Calculated properties

r2SCAN gives the (11-2) surface of Ca2Si5N8 (space group Cc) (remark: may be polar) a surface formation energy of 2.13 J m⁻².

r2SCAN predicts that the (211) surface of MnIrSn (space group F-43m) has a surface formation energy of 1.50 J m⁻².

r2SCAN predicts that the (01-1) surface of Ba4Bi2Cd2O10(O2) (space group P1, #1) has a surface formation energy of 0.73 J m⁻².

r2SCAN gives ZnAl2SiN4(110) (space group Pmc2_1, #26) a surface formation energy of 2.44 J m⁻².

r2SCAN+rVV10 predicts that ordered Sn0.8Ge0.2Se(100) (space group Pnma, #62) has a surface formation energy of 0.27 J m⁻².

r2SCAN gives Sb2TeO8(100) (space group P2_1/c, #14) a surface formation energy of 0.91 J m⁻².

r2SCAN+rVV10 gives the (211) surface of Be2ClF7 (space group Ama2) a surface formation energy of 0.44 J m⁻².

PBEsol gives Mo3Tc4RuAl2(110) (space group P4/mmm, #123) a surface formation energy of 2.78 J m⁻².

r2SCAN gives Ca2InPb(111) (space group Fm-3m, #225) a surface formation energy of 0.66 J m⁻².

r2SCAN+rVV10 gives the (120) surface of PdO2 (space group Pnnm) a surface formation energy of 1.68 J m⁻².

r2SCAN predicts that LaFe3IrSb12(11-20) (space group R-3, #148) (without spin polarization) (remark: may be polar) has a surface formation energy of 1.07 J m⁻².

r2SCAN predicts that Mn2NiBe(111) (space group P4/nmm, #129) has a surface formation energy of 2.14 J m⁻².

r2SCAN predicts that Mg2SnN(001) (space group Pbcm, #57) has a surface formation energy of 0.79 J m⁻².

r2SCAN gives ordered Cd0.5Zn0.5Sb2(104) (space group P4_1, #76) (remark: may be polar) a surface formation energy of 0.43 J m⁻².

r2SCAN predicts that the (112) surface of V2CrMnSi (space group Cm) has a surface formation energy of 2.39 J m⁻².

r2SCAN gives the (010) surface of BiBO3 (space group Cc) a surface formation energy of 0.65 J m⁻².